{"formula": "an isolated pair of neutral La and Tl atoms", "case": "lowest electronic state found, spin-unrestricted", "xc": "scalar-relativistic r²SCAN", "⟨S**2⟩ at r = 1.5 Å": 0.00, "⟨S**2⟩ at r = 1.6 Å": 0.00, "⟨S**2⟩ at r = 1.8 Å": 0.00, "⟨S**2⟩ at r = 2 Å": 0.00, "⟨S**2⟩ at r = 2.2 Å": 0.00, "⟨S**2⟩ at r = 2.4 Å": 2.02}
{"formula": "O vacancy near the interface in Hf₀.₅Zr₀.₅O₂/SiO₂/Si(001)", "case": "3.7 Å into the amorphous Hf0.5Zr0.5O2 from interface 3, the second interface of SiO2 with Hf0.5Zr0.5O2, at a site bonded to 2 Hf + 1 Zr", "xc": "HSE", "remark": "one site in one model; a metastable level; not converged with the cell's size; this method missed its lab check; includes rebonding", "vertical charge transition level above the Si VBM (charge +1 → 0) [eV]": 1.41, "Franck-Condon relaxation energy in charge state 0 after the vertical transition from +1 [eV]": 0.87, "ΔQ between the relaxed geometries of charge states +1 and 0 [amu^½ Å]": 6.9}
{"formula": "gaseous Bi(NMe2)", "case": "name: (dimethylamido)bismuth", "xc": "ωB97M-V without VV10//ωB97X-D3(BJ)", "remark": "not checked against measurements; a ground state's spin is unsure", "mean static electronic polarisability [Å³]": 13.2}
{"formula": "Ru(0001) slab with an ordered (2×2) overlayer of O adatoms in threefold hcp positions (¼ monolayer)", "case": "surface Ru atom (bonded to H and 9 Ru; 1.2 Å below the adsorbate-free surface's top heavy atom; one of 2 alike) beside intact adsorbed Ta(NMe2)5, coverage 0.99 × 10¹⁴ cm⁻²", "xc": "RPBE ΔSCF on r²SCAN+rVV10 geometries", "remark": "its lab check passed, but had no case like this", "EB(Ru 3d5/2) (EF = 0, calibrated to one experimental line) [eV]": 279.58, "XPS chemical shift of Ru 3d5/2 from the substrate component [eV]": -0.42}